{"compound": "SnSi5N8", "space_group": "Pm", "system": "neutral missing silicon atom (site 4 of 5), 28-atom host supercell, chemical potentials taken from the elemental phases", "method": "MACE-MPA-0 (machine-learned potential)", "remark": "doubtful: the cell, or its vacuum, may be too small for this result", "formation energy [eV]": 9.22}
{"compound": "ThAl4C4", "space_group": "I4/m", "system": "neutral missing carbon atom, 27-atom host supercell, chemical potentials taken from the elemental phases", "method": "PET-OMat-S (machine-learned potential)", "formation energy [eV]": 1.03}
{"compound": "MgZnSe2", "space_group": "R3m", "system": "neutral interstitial zinc, 28-atom host supercell, chemical potentials taken from the elemental phases", "method": "SevenNet-l3i5 (machine-learned potential)", "formation energy [eV]": 1.69}
{"compound": "Si4Ge3Sn", "space_group": "Pmm2", "system": "neutral missing germanium atom (next to 2 Ge and 2 Sn), 32-atom host supercell, chemical potentials taken from the elemental phases", "method": "PW91", "remark": "doubtful", "formation energy [eV]": 1.46}
{"compound": "Al4HfZrC5", "space_group": "R3m", "system": "neutral missing carbon atom (site 1 of 5), 33-atom host supercell, chemical potentials taken from the elemental phases", "method": "TPSS", "remark": "doubtful: it includes the strain energy of another functional's geometry", "formation energy [eV]": 1.30}
{"compound": "Ge3Si", "space_group": "P-1", "system": "neutral missing silicon atom (next to 4 Ge), 32-atom host supercell, Ge-rich regime", "method": "PBE", "formation energy [eV]": 2.15}
{"compound": "anatase TiO2", "system": "neutral hydrogen in an interstitial position, 30-atom host supercell, O-rich regime", "method": "PBEsol", "formation energy [eV]": 0.29}
{"compound": "Ga4As3Sb", "space_group": "R3m", "system": "neutral missing arsenic atom (site 2 of 3), 32-atom host supercell, chemical potentials taken from the elemental phases", "method": "PBE+D3(BJ)", "remark": "doubtful: it includes the strain energy of another functional's geometry", "formation energy [eV]": 2.89}
{"compound": "Mg3CdTe4", "space_group": "P-43m", "system": "neutral Te interstitial, 32-atom cell, from the pure elements", "method": "MACE-MPA-0 (machine-learned potential)", "formation energy [eV]": 1.60}
{"compound": "Ga2TeSe", "space_group": "P6_3mc", "system": "neutral missing gallium atom (next to 1 Ga and 3 Se), 72-atom host supercell, chemical potentials taken from the elemental phases", "method": "PBE+D3(BJ)", "remark": "doubtful", "formation energy [eV]": 1.90}
{"compound": "Ge5C", "space_group": "P3m1", "system": "neutral helium in an interstitial position, 24-atom host supercell, C-rich regime", "method": "PET-OMAD-S (machine-learned potential)", "formation energy [eV]": 0.86}
{"compound": "ferroelectric LiNbO3", "space_group": "R3c", "system": "neutral O interstitial, 40-atom cell, from the pure elements", "method": "PBEsol", "formation energy [eV]": 1.48}